First-principles data

perovskite-phase BaTiO₃ with 1 magnesium and 1 tungsten co-substituted for titanium in every 8 formula units, most favorable arrangement found, cell and ions relaxed, space group Cm (No. 8), referred to pseudo-cubic axes a ≤ b ≤ c; PBEsol on r2SCAN+rVV10 geometries (remark: not checked against measurements); average a-axis dynamical effective charge of barium 2.79 e; mean Born effective charge Z*bb of Ba 2.79 e; average c-axis Born charge of barium 2.85 e; average a-axis dynamical effective charge of titanium 6.07 e; mean Born effective charge Z*bb of Ti 6.07 e; average c-axis Born charge of titanium 5.96 e
2H-AlN, Mo_{Al}, charge -1, spin 2, about C1 symmetry, nucleus: Al with 4 N at 1.82 to 1.91 Å, 3.11 Å from the atom with the most spin; r2SCAN on HSE06 geometries (remark: the isotropic part lacks core polarization); isotropic hyperfine parameter a for ²⁷Al 6.70 MHz; ²⁷Al anisotropic hyperfine constant b (A∥ = a + 2b) -0.59 MHz
[CeF₃(OH)(H₂O)₃] in aqueous solution, spin singlet, pentagonal-bipyramidal coordination; B3LYP-D4/C-PCM with no outer waters; highest harmonic vibrational frequency 3838 cm^-1
one platinum atom replacing a host atom 4.0 Å beneath the (111) face of ferromagnetic nickel; RPBE on rescaled rev-vdW-DF2 geometries (remark: the same calculation in rev-vdW-DF2 missed its lab check on pure metals); E_f(Pt_Ni) vs. solid Pt and FM bulk Ni -0.21 eV
an extra Sn atom in amorphous Ta39Al14N47, relaxed from the largest voids, mean over sites; r²SCAN (remark: a learned potential made the glass); atoms-in-molecules (AIM) charge on Sn at the saddle of the easiest diffusion jump -0.12 e; V_Bader(Sn) at the lowest-barrier saddle point 22.8 Å³; local magnetic moment of Sn at the transition state of the lowest-barrier jump 0 μ_B; nearest-neighbor distance of Sn at the saddle point of the lowest-barrier hop 2.46 Å
amorphous Ga2O3, O atom (of those within 4 Å) whose 1s level changes most at an O vacancy (charge 0); r2SCAN ΔSCF (remark: not checked against measurements; a learned potential made the glass; some sites include a lasting rearrangement of the glass); O 1s ⟨ΔEb⟩ over 33 sites (zero at the mean O binding energy of the film without defects) 0.05 eV; O 1s chemical shift with respect to the average O 1s binding energy in the defect-free film, lowest of 33 sites -0.90 eV; O 1s core-level binding energy shift relative to the O average in the defect-free film (maximum over 33 sites) 0.74 eV; intersite spread in the chemical shift of the O 1s photoelectron binding energy (1σ, 33 sites) 0.50 eV; ΔEB(O 1s) relative to the O average in the defect-free film (mean of the 28 sites coordinated to 3 Ga) 0.07 eV
polar Pca2₁ ZrO₂ containing Sr on 6.25% of cation sites together with compensating O-site vacancies on 3.12% of O sites, (111) thin film, -2% epitaxial strain, one Zr₃₀Sr₂O₆₂ SQS supercell, lowest unconstrained path found for ferroelectric switching of 32 f.u.; LDA (remark: not checked against measurements; the path passes a structure below both polar states); transition-state energy for polarization switching, relative to the initial polar state 27.3 meV per formula unit
a-InGaZnO (In:Ga:Zn = 5:1:6), O atom (bonded to 1 In and 3 Zn; 3.82 Å from the defect) at an O vacancy holding one H (charge -1; as H on metal; the missing O was bonded to 2 In and 2 Zn; nearest metals Zn at 1.8 Å, In at 1.9 Å, In at 1.9 Å, Zn at 2.5 Å and Zn at 3.1 Å); LAK on r2SCAN geometries (remark: such values missed their lab check; a learned potential made the glass; the structure isn't a minimum in HSE06; metals trap two of the electrons, and in HSE06 such forms are almost never as stable as charge +1; the sign means little, as η is near 1); ¹⁷O C_Q -0.90 MHz
H-terminated Ge(110) (one H per surface Ge atom), etch step (*Ge)(*GeH)2Ge(OCH3) + HF(g) → (*Ge)(*GeH)GeF(OCH3) + *GeH2 (HF breaking the Ge-Ge chain bond), lateral cell size: 1.36 nm²; r2SCAN+rVV10; dipole change Δμ per cell along the outward surface normal (TS minus starting surface) -0.19 e Å; Hirshfeld charge at the saddle point on the F atom taking part in the reaction -0.21 e; Hirshfeld charge at the saddle point on the H atom taking part in the reaction 0.01 e; dipole change Δμ per cell along the outward surface normal (adsorbed-product state minus starting surface) -0.12 e Å
rutile-type TiO₂ with 3 P and 1 Li substituted on the Ti sublattice per 16-formula-unit cell, energetically most favorable arrangement found, stress-free (P1), referred to the ideal rutile cell with a ≤ b; LDA (remark: the same calculation in PBEsol on the r2SCAN+rVV10 structure missed its lab check; the rutile cell can't hold a distortion that may lower it); ion-clamped dielectric constant in the a direction 5.55; optical dielectric constant along the b axis 5.60; ε∞ (E ∥ c) 6.65
a-InGaZnO (In:Ga:Zn = 1:3:6), O atom (neighbours Ga at 1.83 Å (which has 4 O), Ga at 1.83 Å (4 O), Zn at 1.95 Å (4 O)), sample 5, generated by quenching, no defect introduced, smeared by 1 eV, energy axis anchored to the peak position measured for ZnO; r2SCAN with a full core hole (remark: not checked against measurements; a learned potential made the glass); peak absorption cross section at the oxygen K edge (1st peak out of 2) 1.41 Mb; O K-edge absorption cross section at the 2nd of 2 peaks 0.39 Mb
the aqueous oxidation of the Ge-H bond of Ge(GeH3)3-H (a cluster model of germanium) by ClO⁻, 3 further explicit waters, etchant at 1 mol/L, one-step oxidation; PBE0-D3(BJ)/SMD//B3LYP-D4 (remark: this method missed its lab check; the change with temperature is unreliable; B3LYP-D4 and ωB97M-V disagree, so the saddle may be misplaced; only the oxidant's O transfer was searched, and its Cl transfer may be much faster; ωB97M-V's barriers for Ge and SiGe are far above those from measured etch rates); log10 of the Eyring rate constant per bond (s⁻¹) at 80 °C and 1 M etchant -0.9
amorphous In-Zn-O with In:Zn = 1:1, O atom (bonded to 3 In and 1 Zn; 2.93 Å from the defect) at interstitial H (charge -1; as H on metal; nearest metals Zn at 1.6 Å, In at 1.9 Å, Zn at 2.2 Å, In at 3.2 Å and In at 3.2 Å); r²SCAN (remark: not checked against measurements; a learned potential made the glass; usually not the lowest form at this charge; without the cell's charged background, about 0.2 eV higher per unit of positive charge; with the core hole its sign may differ); initial-state oxygen 1s core-electron binding energy minus its mean value in the film without defects 0.01 eV; initial-state O 1s core-level binding energy shift relative to the same atom in the defect-free structure -0.14 eV
gaseous AlCl2(Me-amd), name: dichloro(N,N'-dimethylacetamidinato)aluminium; G0W0@ωB97X-D3(BJ)//ωB97X-D3(BJ) (remark: not checked against measurements); negative of the energy of occupied level 20 relative to vacuum, counted from the highest, degenerate levels grouped 23.9 eV; negative of the energy of occupied level 21 relative to vacuum, counted from the highest, degenerate levels grouped 24.1 eV; negative of the energy of occupied level 22 relative to vacuum, counted from the highest, degenerate levels grouped 24.6 eV; negative of the energy of occupied level 23 relative to vacuum, counted from the highest, degenerate levels grouped 27.5 eV; negative of the energy of occupied level 24 relative to vacuum, counted from the highest, degenerate levels grouped 30.3 eV
the reaction HfCp(NH)* → Hf(NH)* + (Cp)* on Hf/N-terminated HfN(100); rev-vdW-DF2 (remark: this method puts whole depositions too far uphill); energy of reaction with all species adsorbed separately 1.02 eV
the reaction CH3CH2CH2CH2* → CH3CH2CH2CH* + H* on Co/Si-terminated CoSi2(110); rev-vdW-DF2 (remark: not checked against measurements); energy of reaction with all species adsorbed separately 0.00 eV
α-Al2O3 (space group R-3c), Hf on Al's site next to a vacancy of Al, in its lowest form at each charge; HSE06 (remark: the supercell may bias an open shell's anisotropy; not checked against measurements); ε(0/-1) − E_VBM at ΔV/V = -1.5% (hydrostatic) 1.552 eV; ε(0/-1) − E_VBM at ΔV/V = +1.5% (hydrostatic) 1.543 eV; ε(0/-1) − E_VBM at -2% biaxial (001) strain 1.502 eV; ε(0/-1) − E_VBM at +2% biaxial (001) strain 1.420 eV; CTL (0/-1) from the valence band edge at -1% strain, [100] uniaxial loading, most favourable orientation 1.523 eV; CTL (0/-1) from the valence band edge at +1% strain, [100] uniaxial loading, most favourable orientation 1.526 eV
amorphous Ga-Zn-O with Ga:Zn = 5:1, H atom (neighbours Ga at 1.68 Å (which has 4 O), Ga at 1.81 Å (4 O); nearest O at 2.44 and 2.45 Å) at interstitial H (charge -1; as H on metal; nearest metals Ga at 1.7 Å, Ga at 1.8 Å, Ga at 2.8 Å, Ga at 3.0 Å and Ga at 3.6 Å); HSE06 on r2SCAN geometries (remark: such values missed their lab check, which had only other elements; a learned potential made the glass; usually not the lowest form at this charge; includes a lasting rearrangement of the glass); ²H quadrupole coupling C_Q (eQV_zz/h) 0.070 MHz; quadrupolar asymmetry parameter ηQ 0.16
monoclinic HfO₂ (space group No. 14), Cuᵢ-La_{Hf} complex, μ_tot(q = +2) = 0 μB, μ_tot(q = +1) = 1 μB, q = +1 in a metastable atomic configuration; HISS + one-dimensional multiphonon theory with HSE06 coupling (remark: the host also self-traps holes; such values missed their lab check badly, and real capture can be far faster); hole capture cross-section σp at 300 K via direct multiphonon emission, defect charge q = +1 before capture 2e-17 cm²
Nb₄N₃ (space group No. 139), Sn_{N}, most stable of the symmetry-inequivalent sites; r²SCAN (remark: not checked against measurements); Sn impurity formation energy, referenced to bulk Sn and N₂ 9.84 eV
N grain-boundary diffusion in fcc Au along the Σ5 (210)[001] symmetric tilt boundary; RPBE (remark: the same calculation in r2SCAN missed its lab check); activation energy for diffusion along [001] (including any defect formation energy) 0.52 eV
elementary step NH₃* → NH₂* + H* on CH₂CHCH₂-covered Ru(0001) with 2.9 preadsorbed CH₂CHCH₂ per nm², periodic surface cell of 1.02 square nanometres; harmonic transition-state theory on r2SCAN+rVV10//rev-vdW-DF2 (remark: the same calculation in rev-vdW-DF2 missed its lab check on clean surfaces' barriers); log10(kf/s⁻¹) at 200 °C 5.3; log10(kf/s⁻¹) at 300 °C 6.7; log10(kf/s⁻¹) at 400 °C 7.8; log10(k_rev/s⁻¹) at 300 °C, per site at unit coverages 0.2
adsorbed Al(N(CH₃)₂)3 on the aluminum-terminated (101̄1) surface of Ni₂Al₃; detailed balance with unit sticking on rev-vdW-DF2 (remark: this method missed its lab check on binding energies); common logarithm of the desorption rate coefficient k_des in s⁻¹ at 200 °C -13.7; common logarithm of the desorption rate coefficient k_des in s⁻¹ at 300 °C -8.0; common logarithm of the desorption rate coefficient k_des in s⁻¹ at 400 °C -4.0
pristine Al(111), N atom (in NH2; bonded to 2 H, and to 2 Al of the surface) of the adsorbed product of the step NH3 → NH2* + H* (NH3 dissociates at a bond to H), areal coverage of 0.91 per square nanometer; RPBE ΔSCF on r2SCAN+rVV10 geometries (remark: not checked against measurements; the product may have lower forms); N 1s BE shift from N with 3 bonded H neighbors in NH₃ vapor (WF of the adsorbate-free surface added) -3.02 eV